Q: What does r2SCAN meta-GGA give for Th2Rh5Ge2 [P4/mmm]?
A: The mean Bader charge on thorium atoms is 1.84 e, the mean Bader charge on rhodium atoms is -0.71 e and the mean Bader charge on germanium atoms is -0.06 e.